Calculated properties

Si2H6 adsorbed on bare Ta(110), coverage 0.81 per nm², reacted: split into Si2H2 (on Ta) and 4 × H (on Ta), 4 Si-H bonds opened | r²SCAN+rVV10 | shortest bond from adsorbate Si to surface Ta 2.53 Å | shortest bond from adsorbate H to surface Ta 1.98 Å
SiCl2F on the Si-terminated (10-12) surface of TaSi2 | rev-vdW-DF2 | shortest Si–Ta bond length between adsorbate and surface 2.63 Å | F–Si bond length in the adsorbate 1.62 Å | Si–Cl bond length in the adsorbate 2.11 Å
adsorption structure of SiH3 on unterminated cubic TaN(100), distorted, not dissociated, surface concentration 0.65E14 cm-2 | r²SCAN+rVV10 (remark: the thin slab distorts; the surface is metastable, as it has a lower form; at best metastable, as a reacted form is lower in r2SCAN+rVV10) | shortest bond from adsorbate Si to surface Ta 2.60 Å | shortest bond from adsorbate H to surface Ta 1.97 Å | largest Si-H bond length change upon adsorption 0.133 Å